Calculated properties

When the splitting of adsorbed Ta(CH₃O)(NH₂) into adsorbed Ta(CH₃O)(NH) and one hydrogen adatom on the nitrogen-terminated (101̄1) plane of epsilon-phase TaN is calculated with harmonic transition-state theory on RPBE//rev-vdW-DF2 (remark: the barrier may be too low, as DFT didn't follow the whole path), the base-10 logarithm of the forward reaction rate constant in s⁻¹ at 200 °C is 3.2, the base-10 logarithm of the forward reaction rate constant in s⁻¹ at 300 °C is 4.9, the base-10 logarithm of the forward reaction rate constant in s⁻¹ at 400 °C is 6.1 and the log10(k_rev/s⁻¹) at 300 °C, per site at unit coverages is -4.5.